| formula | space group | system | functional | remark | result |
|---|---|---|---|---|---|
| Cu2GaMnTe4 | I-4, #82 | +1.6% isotropic strain within the (001) plane | PET-OMat-S (machine-learned potential) | - | total energy per atom referenced to zero strain 1.898 meV per atom; half-trace of the in-plane stress tensor (compression negative) 0.682 GPa |
| ordered In0.5Ga0.5P | Pmn2_1, #31 | under uniaxial strain of -1% in the [100] direction | MACE-MPA-0+D3(BJ) (machine-learned potential) | - | total energy per atom referenced to zero strain 0.682 meV per atom; uniaxial tensile stress (negative in compression) -0.956 GPa |
| F5IPb3 | Cmc2_1, #36 | [010]–[100] shear strain: +3.6% | SevenNet-l3i5 (machine-learned potential) | doubtful: it relaxed to a cell whose proportions differ from the given one's by over 8% | total energy per atom referenced to zero strain 1.049 meV per atom; shear stress 0.408 GPa |
| ordered W0.75Mo0.25O3 | Pmm2, #25 | -2.4% isotropic strain within the (001) plane | WC | - | total energy per atom referenced to zero strain 21.76 meV per atom; half-trace of the in-plane stress tensor (compression negative) -9.988 GPa |
| B3Cr5 | I4/mcm, #140 | under uniaxial strain of -2.4% in the [001] direction | PET-OMAD-S (machine-learned potential) | - | total energy per atom referenced to zero strain 6.705 meV per atom; uniaxial tensile stress (negative in compression) -10.03 GPa |
| AlGaN6Sc4 | P4/nmm, #129 | +0.75% isotropic strain within the (100) plane | GGA-PBEsol | - | total energy per atom referenced to zero strain 1.703 meV per atom; half-trace of the in-plane stress tensor (compression negative) 3.623 GPa |
| ordered Sn0.5Ge0.25Si0.25 | P3m1, #156 | under biaxial strain of +1.5% in the (0001) plane, other dimensions fixed | LDA | - | total energy per atom referenced to zero strain 5.675 meV per atom; half-trace of the in-plane stress tensor (compression negative) 2.184 GPa |
| BiC2V | P6_3mc, #186 | -1.2% isotropic strain within the (0001) plane | SevenNet-0+D3(BJ) (machine-learned potential) | doubtful: it relaxed to a cell whose proportions differ from the given one's by over 8% | total energy per atom referenced to zero strain 2.064 meV per atom; half-trace of the in-plane stress tensor (compression negative) -1.918 GPa |